Calculated properties

PET-OMat-S (machine-learned potential) run on orthorhombic CoPdPt3Ni4 (space group Fmm2) finished: polycrystalline transverse sound velocity = 2.328 km s⁻¹, Debye temperature Θ_D from the average sound velocity = 329.4 K
PET-OMat-S (machine-learned potential) run on orthorhombic NbV3Au2 (space group Amm2) finished: polycrystalline transverse sound velocity = 1.977 km s⁻¹, Debye temperature Θ_D from the average sound velocity = 265.6 K
DFT (r2SCAN) run on monoclinic Nb2ZrVB3 (space group Cm) finished: polycrystalline transverse sound velocity = 4.031 km s⁻¹, Debye temperature Θ_D from the average sound velocity = 557.6 K
EAM (force field) run on monoclinic Ni7PtAl4 (space group Pm) (remark: doubtful: it relaxed to a cell whose proportions differ from the given one's by over 8%) finished: polycrystalline transverse sound velocity = 2.024 km s⁻¹, Debye temperature Θ_D from the average sound velocity = 289.7 K
EAM (force field) run on W2Pt6Cu3Ag (space group I4mm) finished: polycrystalline transverse sound velocity = 1.704 km s⁻¹, Debye temperature Θ_D from the average sound velocity = 234.8 K
SevenNet-l3i5 (machine-learned potential) run on triclinic Ni12AlAgCu2 (space group P-1) finished: polycrystalline transverse sound velocity = 2.663 km s⁻¹, Debye temperature Θ_D from the average sound velocity = 395.7 K
DFT (r2SCAN) run on monoclinic Zr4Ir4SiGe3 (space group Pm) finished: polycrystalline transverse sound velocity = 2.981 km s⁻¹, Debye temperature Θ_D from the average sound velocity = 387.7 K
SevenNet-0 (machine-learned potential) run on BaCaMg2Bi4 (space group Imma) finished: polycrystalline transverse sound velocity = 1.145 km s⁻¹, Debye temperature Θ_D from the average sound velocity = 118.9 K
DFT-PBEsol run on monoclinic Mg2Zn3S4Se (space group Cm) finished: polycrystalline transverse sound velocity = 2.665 km s⁻¹, Debye temperature Θ_D from the average sound velocity = 321.9 K
PET-MAD-S 1.6 (machine-learned potential) run on orthorhombic IrRhSn (space group Pnma) finished: polycrystalline transverse sound velocity = 1.940 km s⁻¹, Debye temperature Θ_D from the average sound velocity = 259.1 K
DFT-PBEsol run on trigonal Mn2Fe3Al4 (space group P-3m1) finished: polycrystalline transverse sound velocity = 3.434 km s⁻¹, Debye temperature Θ_D from the average sound velocity = 501.6 K
DFT (r2SCAN) run on LiLuSeS (space group P1) finished: polycrystalline transverse sound velocity = 2.331 km s⁻¹, Debye temperature Θ_D from the average sound velocity = 279.8 K
PET-OMAD-S (machine-learned potential) run on orthorhombic Ti2MoWAg6Al6 (space group Fmmm) finished: polycrystalline transverse sound velocity = 2.147 km s⁻¹, Debye temperature Θ_D from the average sound velocity = 286.5 K
PET-OMat-S (machine-learned potential) run on orthorhombic Hf2ScRh2In3 (space group Ama2) finished: polycrystalline transverse sound velocity = 2.288 km s⁻¹, Debye temperature Θ_D from the average sound velocity = 280.2 K
PET-OMat-S (machine-learned potential) run on orthorhombic Ti3Ta2NbGe4 (space group Amm2) finished: polycrystalline transverse sound velocity = 3.177 km s⁻¹, Debye temperature Θ_D from the average sound velocity = 413.7 K
MACE-MPA-0 (machine-learned potential) run on monoclinic Cs3RbAg2PAs (space group Pm) finished: polycrystalline transverse sound velocity = 1.254 km s⁻¹, Debye temperature Θ_D from the average sound velocity = 126.9 K